Calculated properties

Task: estimate the HSE result for a slab cut parallel to the (110) plane of Cr1 Cs2 F6 (about 13 Å thick).
Answer: magnetic moment 0.2 μB/atom

Task: estimate the r²SCAN+SOC result for the Hf1 Mo1 Zr1(100) surface (space group I4mm) (6.7 Å film) (remark: doubtful: the cells may differ in a second way, such as a distortion that only some of them made, so their differences needn't come from the stated change).
Answer: surface energy 2.1 J/m2

Q: What does HSE give for a neutral palladium antisite on the tin site (Pd_Sn) in Au1 Pd3 Sb6 Sn2 (space group R3̄) (24-atom cell, from the pure elements) (remark: doubtful: it includes the strain energy of another functional's geometry)?
A: The formation energy is 0.1 eV.

Q: What does r²SCAN give for a neutral copper vacancy (V_Cu) in Cs1 Cu1 F3 (space group I4/mcm) (30-atom cell)?
A: The density of states within about 0.4 eV of the Fermi level is 0.298 states/eV per atom.

Q: What does r²SCAN+D3(BJ) give for Br substituting for O in O1-NiO2 (space group P-3m1) (16.7% Br)?
A: The net spin moment of the cell is 1 μB and the largest spin moment on one atom is 0.355 μB.

Q: What does GGA-PBEsol give for Fe7 Pt6 (space group R3̄m)?
A: The elastic constant C13 is 138.1 GPa, the elastic constant C33 is 433.0 GPa, the elastic constant C44 is 46.72 GPa, the largest spin moment on one atom is 2.608 μB, the Poisson's ratio (Hill average) is 0.346 and the longitudinal speed of sound in a polycrystal is 4.430 km/s.

Q: What does r²SCAN+D3(BJ) give for ordered PtS₀.₅Se₁.₅ (space group P2₁/m)?
A: The mean spacing of the layers is 5.263 Å.

Task: estimate the GGA-PBEsol result for the Al3 Sc5(110) surface (space group P4/mmm) (4.4 Å film).
Answer: work function 3.5 eV